Calculations on scheelite YLiF₄ (001) (thickness t = 8.0 Å) with HSE06 yield a computed smallest valence-to-conduction band gap at the same k-point of 9.024 eV. In the lab, bulk YLiF4 (scheelite, I41/a) shows a band gap of 10.0 eV. Calculations on the (001) surface of K2MgGeSe4 (space group I-42m) (10.0 Å film) with HSE06 yield a computed smallest valence-to-conduction band gap at the same k-point of 1.187 eV. With HSE06, we obtain for Al₂NP (space group #8) a computed smallest valence-to-conduction band gap at the same k-point of 0.894 eV. Calculations on the (110) surface of SnSiGe2 (space group Imm2) (11.8 Å film, hydrogen-capped) with r²SCAN yield a computed smallest valence-to-conduction band gap at the same k-point of 1.355 eV.